Computed values

According to r2SCAN, an O atom (bonded to 2 Ga and 1 Zn; 2.03 Å from the defect) at an O vacancy holding one H (charge +1; as H on metal; the missing O was bonded to 2 Ga and 1 Zn; nearest metals Ga at 1.8 Å, Ga at 1.9 Å, Zn at 2.6 Å, Zn at 2.9 Å and Ga at 3.3 Å) in amorphous Ga-Zn oxide (Ga:Zn = 1:1) (remark: such values missed their lab check; a learned potential made the glass) has a ¹⁷O quadrupole coupling C_Q (eQV_zz/h) of 5.08 MHz and an EFG tensor asymmetry of 0.46.
According to r2SCAN+rVV10//rev-vdW-DF2, the O adatom on acetylacetonate-covered Ir(211) (1.6 ligands nm⁻²) (1.82 nm² cell, acac: acetylacetonate) (remark: the same calculation in rev-vdW-DF2 missed its lab check on clean surfaces; the layer has a lower arrangement that the search missed; the search may have missed a lower arrangement of the layer) has a formation energy relative to H2O(g) and H2(g) of -0.14 eV.
At the HSE06 level, S replacing O next to H at an interstitial site in α-quartz SiO2 (spin-polarized, total moment 1 μB at charge state 0 and 0 μB at charge state -1, not the lowest-energy structure but a metastable one at charge state -1) (remark: one charge is never the lowest (negative U); the carrier moves to other atoms on the way, and a lower barrier may exist; one vibration describes it poorly; such barriers missed their lab check, and real ones can be far lower) shows an activation barrier for capture of a hole at charge -1, Marcus model of 0.48 eV.
According to LDA on r2SCAN+rVV10 geometries, a c-HfO2 (100) slab in vacuum (Fm-3m, 6 cation layers) (each surface carrying 2 added H2O per 25 Å²) (remark: not checked against measurements; the film left that phase as it relaxed, and what it became depends on the search; sensitive to the arrangement of H) has an abs. face-to-face vacuum-level offset of 1.15 eV.
According to detailed balance with unit sticking on RPBE//rev-vdW-DF2, CH2NH adsorbed on the Al/Ru termination of RuAl(110) (remark: the same calculation in rev-vdW-DF2 missed its lab check on binding energies) has a log10 of the desorption rate constant in s⁻¹ at 200 °C of 6.9, a log10 of the desorption rate constant in s⁻¹ at 300 °C of 8.8 and a log10 of the desorption rate constant in s⁻¹ at 400 °C of 10.1.
At the r2SCAN+rVV10//rev-vdW-DF2 level, SiH3Cl(ads) → SiH3(ads) + Cl(ads) on TaSi2(10-12) (Si termination, I precoverage 6.5 nm⁻²) (supercell area of 1.53 nm²) (remark: not checked against measurements; the surface itself rearranges; an adsorbed state may be short-lived; the layer rearranges into a higher form than its reference, and a lower one may exist; the search may have missed a lower arrangement of the layer) shows a ΔEr (each adsorbed species calculated separately) of 0.96 eV.
According to PBEsol, one Ti adatom on the Al(111) surface biaxially compressed by 1.5% (remark: not checked against measurements) has a minimum activation energy for surface diffusion by hopping of 0.098 eV.
At the LAK on r2SCAN geometries level, a Ga atom (bonded to 4 O; 3.59 Å from the defect) at an O vacancy holding two H (charge 0; as two H on metals; the missing O was bonded to 1 In, 1 Ga and 1 Zn; nearest metals Zn at 1.8 Å, Ga at 2.1 Å, In at 2.6 Å, Ga at 3.1 Å and Ga at 3.2 Å) in amorphous In-Ga-Zn oxide (In:Ga:Zn = 1:2:1) (remark: such values missed their lab check; a learned potential made the glass; the sign means little, as η is near 1) shows a ⁷¹Ga quadrupolar coupling constant C_Q of 11.2 MHz.
According to r2SCAN, a Ga atom (bonded to 4 O and 1 H; to 6 O without the defect; 1.77 Å from the defect) at an O vacancy holding one H (charge -1; as H on metal; the missing O was bonded to 1 In, 2 Ga and 1 Zn; nearest metals Ga at 1.8 Å, In at 1.9 Å, Ga at 2.3 Å, Zn at 2.3 Å and Ga at 3.5 Å) in amorphous mixed oxide of indium, gallium and zinc in the atomic proportions 3:2:1 (remark: such values missed their lab check; a learned potential made the glass; metals trap two of the electrons, and in HSE06 such forms are almost never as stable as charge +1; the sign means little, as η is near 1) has a ⁷¹Ga quadrupolar coupling constant C_Q of -11.4 MHz and an EFG tensor asymmetry of 0.95.
According to r2SCAN, P substituting for Al at the coincidence interface of RuAl(110) with Ti(0001) (substituting on the most open Al site, one solute atom per 1.26 nm², matched at 10:18 surface cells, rotated by 5.3°, Ti strained by -2.2% and -4.2%) (remark: not checked against measurements; an idealized interface, with no sites tried inside the Ti) has an energy of the segregated solute minus that of the solute on a substitutional site in bulk RuAl of -0.10 eV.
According to HSE06, interstitial W in wurtzite GaN (P63mc) (charge +2, spin 1, about Cs symmetry, nucleus: Ga with 3 N at 1.87 to 2.09 Å, 1 W at 2.38 Å and 5 Ga at 2.45 to 2.72 Å, part of the defect, 2.38 Å from the atom with the most spin) (remark: the isotropic part lacks core polarization) has a gallium-69 hyperfine parameter along the principal axis of weakest coupling of -270 MHz, a ⁶⁹Ga principal hyperfine coupling constant (second largest in magnitude) of -274 MHz and a largest-magnitude principal value of the ⁶⁹Ga hyperfine tensor of -291 MHz.
According to B3LYP-D4/C-PCM, the second transition state in the aqueous cleavage of the Si-N bond of Si(CH2SiH3)(OH)2-NHSiH3 (a cluster model of SiCN) by HF with HCl (3 further explicit waters, etchant at 1 mol/L, its parts already together, associative path; at this point: Si-N breaks) has a length of the Si–N bond to the leaving group of 2.542 Å and an absolute value of the imaginary frequency of 105 1/cm.
At the r2SCAN on HSE06 geometries level, Ru replacing Ti in rutile (TiO2) (charge +1, spin 3/2, about D2h symmetry, nucleus: Ti with 6 O at 1.93 to 2.02 Å, 3.59 Å from the atom with the most spin, mean of 4 alike) shows a net unpaired spin inside the atomic Voronoi polyhedron of 0.008 electrons.
At the r2SCAN level, Hf_Zr substitutional defect in amorphous ZrB2 (mean value over the sites sampled) (remark: a learned potential made the glass) shows a net Bader charge of Hf of 1.54 e, a VB(Hf) of 13.6 Å³, a local moment on the Hf atom of 0 μ_B and a shortest interatomic distance from Hf of 2.40 Å.
According to r2SCAN+rVV10, the etch step Cl(g) → Cl (on its neighbour Si), with none of the surface's bonds parted (the first reaction of Cl• near the Ge-Si back bond of (*Si)2(*SiCl)GeCl) on Si0.5Ge0.5(100)-(2×1) with one Cl per dimer atom (near the site: one Si atom starts bonded to Si at 2.35, Ge at 2.38, Ge at 2.40, Ge at 2.40 Å, 1.22 nm² cell) (remark: not checked against measurements; its electronic state is in doubt; one random arrangement of the alloy; without the halogen atom's spin-orbit coupling) has a ΔE_rxn (separated reactants → product) of -1.81 eV.
At the r2SCAN+rVV10//rev-vdW-DF2 level, MoOF4* dissociation to MoF4* + O* on B/Mo(110) with 23.2 B atoms/nm² (supercell area of 1.12 nm²) (remark: the same calculation in rev-vdW-DF2 missed its lab check on clean surfaces' barriers; DFT didn't follow the whole path) shows an ETS relative to the gas-phase reactant of -0.32 eV and a ΔΔE_TS (covered − clean, each vs. gas phase) of 3.75 eV.